crystal	case	method	remark	result
reaction Al(EtCp)(CH3)2* → Al(CH3)2* + (EtCp)* on Al/Co-terminated CoAl(110)	-	RPBE//rev-vdW-DF2	this method puts whole depositions too far uphill	reaction energy (each species adsorbed separately) -0.51 eV
amorphous SiO2 with 4.1 OH/nm²	reaction O-[C3H9Si]* + ZnEt2 → O-ZnEt* + [C3H9Si]Et (ZnEt2 = diethylzinc) at a full inhibitor layer of (dimethylamino)trimethylsilane (bound by SiMe3(NMe2) + H* → SiC3H9* + C2H7N; 2.8 per nm²), 1.45 nm² cell, gas at 10 Pa	transition-state theory on optB88-vdW//r2SCAN+rVV10	not checked against measurements; one patch of a glass that a learned potential made; the slab has a lower form; with estimated vibrations	log10 of the net rate per site in s⁻¹, ignoring competing reactions (150 °C) -19.9; log10 of the net rate per site in s⁻¹, ignoring competing reactions (250 °C) -16.5; log10 of the net rate per site in s⁻¹, ignoring competing reactions (350 °C) -14.1